{"formula": "NiTi₂Mo₇S₁₈", "sg": "#8", "xc": "DFT (r2SCAN)", "highest magnetic moment on any atom [Bohr magnetons]": 0.74, "magnetization [T]": 0.00, "magnitude of the spin polarization at the Fermi level [%]": 0.00, "lowest energy among non-FM spin configurations, referenced to FM [meV per magnetic atom]": -10}